Calculated properties

Within DFT (PBEsol), a sheet of VReS4 is found to have a VBM depth below vacuum of 5.7 eV. Experimentally, unstrained AgCl (Fm-3m) has a smallest direct gap of 5.15 eV. Within GFN1-xTB (tight binding), rock-salt AgCl (uniaxial [110] strain of +0.75%) is found to have a calculated minimum direct energy gap of 3.123 eV. Within vdW-DF-C09, TiSnS4 in P3m1 (-2.25% uniaxial strain along [11-20], other dimensions held) (remark: doubtful: the gap is so narrow that the bands may be inverted) is found to have an electron band mass of 0.65 m_0. Within DFT (PBEsol), ordered In0.8Al0.2As0.2Sb0.8 in No. 166 is found to have a cell volume per atom of 26 Å³ per atom. Within DFT (PBEsol), VTaBe2C2 in No. 187 ((10-10)-plane biaxial strain: +1.5%) is found to have a cell volume per atom of 9 Å³ per atom. Within DFT (PBE), B1 InAs is found to have a mean density of states in a window of roughly ±0.2 eV centred on EF of 0.602 states/eV per atom and an average vF of 8.096 10⁵ m/s. AlHf5SiC3 in No. 160 (+2% equibiaxial strain in (0001), other strain components zero) was studied in DFT (PBEsol) (remark: doubtful), where its total energy per atom referenced to zero strain equals 14.27 meV atom⁻¹. Al2SbCl in No. 187 was studied in DFT (PBE), where its mean density of states in a window of roughly ±0.2 eV centred on EF equals 0.261 states/eV per atom. GePN3 in Amm2 was studied in DFT (PBE) (remark: without LO-TO splitting), where its highest optical phonon frequency at Γ equals 1066 cm⁻¹. TiSiO4 in Ima2 (at 3 GPa) was studied in DFT (PBEsol), where its calculated band gap equals 4.0 eV. VTlCsO3 in No. 63 was studied in PBE+U, where its cell volume per atom equals 21 Å³ per atom. ordered Ga0.5Al0.5As in No. 156 was studied in DFT (PBEsol) (remark: doubtful), where its total (electronic + ionic) dielectric constant equals 14.